GGA-PBEsol run on Al5Ti3 (No. 47), neutral vacant aluminum site (VAl) (site 3 of 4), 32-atom supercell finished: average outward breathing displacement of the defect's nearest neighbours = -0.022 Å, displacement d_max of the most displaced host atom = 0.075 Å
MACE-MPA-0 (machine-learned potential) run on Cu2Co (No. 225) finished: mean atomic volume = 14.6 Å3/atom